Calculated properties

| crystal | space group | case | theory | remark | result |
|---|---|---|---|---|---|
| BaSr2CrF8(110) slab | P-1, no. 2 | 7.1 Å thick film | r²SCAN+rVV10 | - | ionisation energy 4.7 eV |
| V6GeSb | Pm-3, no. 200 | silicon substitutional on germanium, substitution level 1/4 | DFT (r2SCAN) | - | a 4.819 Å; average bond length at the dopant site (12 nearest neighbors) 2.642 Å; ΔV_atom/V_atom -0.408 % |
| CaMgAg6 | Pmm2 | Au substituting for Ag (site 3 of 4), 1 in 24 | DFT (PBEsol) | - | density of electronic states g(E) within roughly 0.4 eV on either side of the Fermi level 0.323 states/eV per atom |
| W5RuIr4(110) slab | P4/mmm, no. 123 | 7.8 Å thick film | r²SCAN+D3(BJ)-ATM+SOC | - | work function φ 4.8 eV |
| Ba6RhSb2 | P31m, no. 157 | - | hybrid DFT (HSE06) | - | density of electronic states g(E) within roughly 0.4 eV on either side of the Fermi level 0.696 states/eV per atom |
| NbWSiC3 | P3m1, no. 156 | neutral tungsten vacancy, 24-atom supercell, referenced to the pure elements | MACE-MPA-0 (machine-learned potential) | - | E_f 4.0 eV |
| HfTi2C2N | I4mm | neutral H interstitial, 30-atom cell, from the pure elements | DFT (r2SCAN) | - | E_f 1.2 eV |
| Ga4AlP3As2 | R3m | (11-20) surface, 7.8 Å film | r²SCAN+SOC | doubtful: it includes the strain energy of another functional's geometry | specific surface energy 0.8 J/m^2 |